First-principles data

- TaW (Cmmm), on the lattice of HfW: PBE polycrystalline transverse sound velocity 1.788 km/s, Debye temperature derived from elastic moduli 227.2 K
- Pb2ZrTiO6 (lead zirconate titanate 50/50) (R3m): r²SCAN polycrystalline transverse sound velocity 2.011 km/s, Debye temperature derived from elastic moduli 283.9 K
- ZrW2Mo (P2/m): PBE polycrystalline transverse sound velocity 2.414 km/s, Debye temperature derived from elastic moduli 313.2 K
- post-perovskite sodium magnesium trifluoride, started as Cmcm: r²SCAN polycrystalline transverse sound velocity 3.480 km/s, Debye temperature derived from elastic moduli 520.1 K
- Pd2ZnBi (Fm-3m), on the lattice of Pd2AgBi: PBEsol (remark: doubtful) polycrystalline transverse sound velocity 0.682 km/s, Debye temperature derived from elastic moduli 89.10 K
- NbMoRuCo (Pmmm): LDA polycrystalline transverse sound velocity 2.862 km/s, Debye temperature derived from elastic moduli 400.0 K
- LaGaO3 (Imma): PBEsol polycrystalline transverse sound velocity 3.140 km/s, Debye temperature derived from elastic moduli 461.2 K
- Pd2CuAg (C2/m): PBE polycrystalline transverse sound velocity 2.115 km/s, Debye temperature derived from elastic moduli 286.3 K